Simulation summary

Σ57 (774)[1-10] symmetric tilt grain boundary in bcc Nb; PBEsol + Landauer transport (remark: the same calculation in r2SCAN missed its lab check); RA 0.535 fΩ m²; electron reflection coefficient R (mean) 50.3 %; area-normalized Landauer conductance 0.9397 ×10¹⁵ S/m²
Ca–Bi pair (neutral atoms, isolated), positive sign corresponds to δ+ on Bi, lowest electronic state obtained; scalar-relativistic r2SCAN; electric dipole moment at an internuclear distance of 1.3 Å -5.70 D; electric dipole moment at an internuclear distance of 1.4 Å -2.13 D; electric dipole moment at an internuclear distance of 1.5 Å -2.15 D; electric dipole moment at an internuclear distance of 1.6 Å -2.02 D; electric dipole moment at an internuclear distance of 1.8 Å -2.73 D; electric dipole moment at an internuclear distance of 2 Å -5.07 D
a free-standing (010) film of 3 cation layers cut from polar orthorhombic (Pca21) HfO2, polar axis c, bare; r2SCAN+rVV10 (remark: this method missed its lab check; it may have no barrier to the lower form; only metastable); Δd_1,2/d<sub>bulk</sub> (cation layers counted from the higher-vacuum-level face) 0.5 %; Δd_2,3/d<sub>bulk</sub> (cation layers counted from the higher-vacuum-level face) -2.9 %
Mo(CO)₅* on Si-terminated Mo₃Si(110); RPBE//rev-vdW-DF2 (remark: the same calculation in rev-vdW-DF2 missed its lab check; a bond is so stretched that an adsorbate may be little more than its pieces); formation energy w.r.t. Mo(s) + CH<sub>4</sub>(g) + H<sub>2</sub>O(g) + H<sub>2</sub>(g) 9.62 eV
amorphous In-Ga-Zn oxide (In:Ga:Zn = 2:1:1), In atom (bonded to 5 O; to 6 O without the defect; 2.62 Å from the defect) at an O vacancy holding one H (charge +1; as H on metal; the missing O was bonded to 3 In and 1 Zn; nearest metals Zn at 1.9 Å, In at 2.2 Å, In at 2.4 Å, In at 2.6 Å and In at 3.5 Å); LAK on r2SCAN geometries (remark: such values missed their lab check, which had only other elements; a learned potential made the glass); quadrupole coupling constant C_Q of ¹¹⁵In 260 MHz
gas-phase dissociative electron attachment e⁻ + Ni(CO)3(PMe3) → Ni(CO)3⁻ + PMe3; r2SCAN-D4//ωB97X-D3(BJ) (remark: not checked against measurements; the double hybrid and the other functionals disagree); thermodynamic threshold energy at 0 K 0.18 eV
hydrogenated amorphous silicon nitride (a-SiN:H, 20 at.% H, Si<sub>44</sub>N<sub>62</sub>H<sub>26</sub> supercell), one triplet O2 molecule, at the diffusion-path bottleneck for a single cell, surrounding ring of 9 Si and 9 N, nearest atom of the undisturbed glass 1.79 Å from the centre, closest gas–glass pair O–H at 1.99 Å; r2SCAN+rVV10 (remark: the glass is a bond-switching model; the search can miss sites where the gas takes an electron or reacts; for the intact gas, which may also react with the glass); length of the activated jump 1.9 Å; largest net atomic displacement in the glass network on barrier crossing 1.1 Å; activation energy for that single hop out of the shallower well (coarser computational settings) 0.02 eV; energy barrier for that single jump from its lower-energy side at coarser settings 0.35 eV
reaction Ru(acac)3(g) + 3/2 CH3CH2OH(g) → Ru(s) + 3/2 CH3CHO(g) + 6 C2H4(g) + 3 CO2(g), acac: acetylacetonate; optB88-vdW//rev-vdW-DF2 (remark: this method missed its lab check, putting depositions too far uphill); reaction energy without zero-point or thermal corrections 4.35 eV; thermodynamic driving force as ΔG of reaction at 200 °C, each gas at 1 bar -2.28 eV; thermodynamic driving force as ΔG of reaction at 300 °C, each gas at 1 bar -3.52 eV; thermodynamic driving force as ΔG of reaction at 400 °C, each gas at 1 bar -4.75 eV
anation of aqueous [MoF<sub>3</sub>(H<sub>2</sub>O)<sub>3</sub>] by F⁻ to give [MoF<sub>4</sub>(H<sub>2</sub>O)<sub>2</sub>]⁻ and H<sub>2</sub>O; r2SCAN-D4/SMD//B3LYP-D4 with 12 explicit outer waters (remark: the same calculation in ωB97M-V/SMD missed its lab check; the method's mean absolute error on like measurements is 1.9 log units); log10 of the stability constant at 25 °C -2.0
Pt in Fm-3m, #225, substitutional Pb on the Pt site at the (111) intrinsic stacking fault; RPBE on r2SCAN geometries (remark: not checked against measurements); ΔE<sub>seg</sub> (site adjacent to the fault plane, nearest position, negative = segregation favored) -0.238 eV
gaseous YF⁻, doublet, anion of: yttrium monofluoride; ωB97X-D3(BJ) (remark: more diffuse functions might bind the anion more); Y–F separation 1.992 Å
SiF4 adsorbed on bare NiAl(110), coverage 1.08 per nm², intact; rev-vdW-DF2 (remark: the same calculation in r2SCAN+rVV10 missed its lab check; partly dissociated, with a bond stretched by over 18%); adsorption energy (negative if bound) -0.53 eV
exit-channel complex of the gas-phase MoCl<sub>5</sub> + CH<sub>3</sub> → MoCl<sub>4</sub> + CH<sub>3</sub>Cl abstraction, on the triplet surface; ωB97X-D3(BJ); Mo–Cl separation for the bond that undergoes scission in the reaction 2.65 Å; Mo-Cl Mayer bond order (bond broken by the reaction) 0.38; carbon–chlorine distance for the bond that the reaction forms 1.78 Å; Mayer bond order for the carbon–chlorine bond established in the course of the reaction 0.91
amorphous SiO2 with 4.1 OH per nm², Si atom (in C5H13O2Si; bonded to 2 O and C, and to O of the surface) of the adsorbed product of the step O-H* + Si(nPr)(OMe)3 → O-Si(nPr)(OMe)2* + MeOH, coverage 0.69 per nm²; r2SCAN+rVV10 (remark: one small patch, and a learned potential made the glass; the surface is metastable, as it has a lower form; the product may have lower forms); Si–O bond length 1.64 Å; Si–C bond length 1.84 Å; length of the Si-O bond to the substrate 1.62 Å; height relative to the topmost heavy atom of the surface before adsorption 0.8 Å
bare Mo(110) surface, reaction Ti(NMe2)4 → Ti(NMe2)3* + NMe2* (dissociative adsorption), surface cell area 1.12 nm²; transition-state theory on rev-vdW-DF2//r2SCAN+rVV10 (remark: r2SCAN+rVV10 missed its lab check on barriers); log10 k (s⁻¹) for barrier crossing from the adsorbed state, 100 °C 6.4; log10 k (s⁻¹) for barrier crossing from the adsorbed state, 200 °C 7.7; log10 k (s⁻¹) for barrier crossing from the adsorbed state, 300 °C 8.5; log10 k (s⁻¹) for barrier crossing from the adsorbed state, 400 °C 9.1
hydroxylated anatase TiO2(001), with 4.7 terminal OH per nm², C atom (bonded to 3 H and C; 2.2 Å above the adsorbate-free surface's top heavy atom) of intact adsorbed iPrOH, coverage 0.78 per nm²; r2SCAN+rVV10 (remark: the real surface's full reconstruction is left out); C–H bond length 1.09 Å; carbon–carbon bond length 1.51 Å